{"formula": "hexagonal lanthanum oxide", "sg": "P3̄m1", "case": "Ti_La, charge +2, spin 1/2, about Cs symmetry, nucleus: La with 7 O at 2.31 to 2.69 Å, 2.67 Å from the atom with the most spin", "xc": "hybrid DFT (HSE06)", "remark": "the isotropic part lacks core polarization", "isotropic HFCC for lanthanum-139 [MHz]": -1.93, "lanthanum-139 axial hyperfine parameter b (with A∥ = a + 2b) [MHz]": 27.1}